First-principles data

Calculations on the reaction N-Hf(C5H5)(NMe2)2* + NH3 → N-Hf(C5H5)(NH2)(NMe2)* + HNMe2 (co-reactant's ligand exchange; following N-H* + HfCp(NMe2)3 → N-Hf(C5H5)(NMe2)2* + HNMe2; the grafted Hf is bonded to one NH of the surface) on (0001) surface of β-Si₃N₄ covered by 6.0 NH₂ and 6.0 NH per nm² (1.50 nm² supercell) with rev-vdW-DF2//r2SCAN+rVV10 (remark: not checked against measurements) yield a reactant adsorption energy (negative if bound) of -0.30 eV, a net reaction energy including product desorption, from separated reactants to separated products of 0.09 eV, an energy of reaction from isolated reactants to isolated products, at the best site identified of -0.17 eV, an E(adsorbed products) − E(separated reactants), before desorption of 0.14 eV and an energy needed to release the adsorbed product into the gas phase of -0.05 eV.
Calculations on the etch step (*Ge)2(*GeH)SiH + HF(g) → (*Ge)2SiHF + *GeH2 (HF breaking the Si-Ge dimer bond) on Si₀.₅Ge₀.₅(100)-2×1 capped with one H per dimer atom (Si site, starting bonds (Å): H 1.49, Ge 2.38, Ge 2.39, Ge 2.44, cell 1.22 nm²) with RPBE//r2SCAN+rVV10 (remark: not checked against measurements; one random arrangement of the alloy) yield a reactant adsorption energy before reaction (negative means binding) of 0.04 eV and a ΔE from the separated reactants to the product of -0.66 eV.
Calculations on the etch step (*O)SiF3 + HF(g) → *OH + SiF4(g) (HF breaking the last Si-O back bond; once the site has reacted with 2 HF) on amorphous SiO2 with 4.1 OH per nm² (at a site where one Si atom starts bonded to F at 1.56, F at 1.57, F at 1.57, O at 1.60 Å, 1.45 nm² cell) with ωB97M-V//r2SCAN+rVV10 with a CCSD(T) cluster correction (remark: not checked against measurements; one patch of a glass that a learned potential made; one site of one small amorphous model; the surface is metastable, as it has a lower form) yield a reactant adsorption energy before reaction (negative means binding) of -0.44 eV, a reaction energy ΔE = E(separated products) − E(separated reactants) of 0.04 eV and an energy of the adsorbed products relative to the separated reactants, before desorption of -0.31 eV.
With ωB97M-V//r2SCAN+rVV10, we obtain for the ligand transfer O* + SO2Cl2 → O-SO2Cl* + Cl*, which hands Cl to a top Ti atom (originally bonded to 5 O) on bare anatase TiO2(101) (1.55 nm² cell) (remark: not checked against measurements) a reactant adsorption energy before reaction (negative means binding) of -0.74 eV, a ΔE from the separated reactants to the product of -1.75 eV and an energy change of reaction from isolated reactants to product, best site found of -2.18 eV.
With HSE06-D3(BJ)//r2SCAN+rVV10, we obtain for the reaction Ge2H6(g) → GeH3* + GeH3* (dissociative adsorption) at the two atoms of one dimer (bare Si and bare Si) on otherwise Br-covered Si(001)-2×1 (2.36 nm² cell) (remark: not checked against measurements) a reactant adsorption energy (negative if bound) of -0.95 eV and a ΔE_rxn from the separated reactants to the product of -2.76 eV.
Calculations on the reaction P(SiH3)3(g) + Cl* → P(SiH3)2* + SiH3Cl(g) (exchange with a surface group; the two bonds swap partners) at a surface Ge atom on Cl-terminated Ge(110) (1.36 nm² supercell) with r2SCAN+rVV10 (remark: not checked against measurements; includes the strain of a crowded layer) yield a reactant adsorption energy (negative if bound) of -0.40 eV, a net reaction energy including product desorption, from separated reactants to separated products of -0.08 eV and an E(adsorbed products) − E(separated reactants), before desorption of 1.79 eV.
With HSE06-D3(BJ)//r2SCAN+rVV10, we obtain for the etch step COF2(g) → COF (on 1 Ga and 1 O) + F (on 2 Zn) (COF2 breaking its C-F bond) on unterminated a-InGaZnO₄ slab (cell area 1.16 nm²) (remark: not checked against measurements; one patch of a glass that a learned potential made; the path starts from an adduct) an E_ads of the reactant (negative if bound) of -1.27 eV.
With rev-vdW-DF2//r2SCAN+rVV10, we obtain for the reaction O-H* + MgCp2 → O-Mg(C5H5)* + CpH (first ligand exchange) on hydroxylated MgO(111) with 13.1 bridging OH per nm² (0.91 nm² supercell) (remark: not checked against measurements) a reactant adsorption energy (negative if bound) of -1.44 eV, a net reaction energy including product desorption, from separated reactants to separated products of -0.84 eV, an E(adsorbed products) − E(separated reactants), before desorption of -1.16 eV and an energy needed to release the adsorbed product into the gas phase of 0.32 eV.